DFT results

- rutile TiO₂ with 7.8 substitutions per nm² (2 F for one O) on its originally clean (110) facet, reaction O(surface) + F2(g) → 2 F(surface) + 1/2 O2(g), A = 1.15 nm² per surface cell: HSE06//r²SCAN+rVV10 (remark: not checked against measurements; a rebuilt layer, which a real surface needn't reach; sensitive to the slab's thickness) integral reaction energy at this coverage, averaged from zero coverage -4.38 eV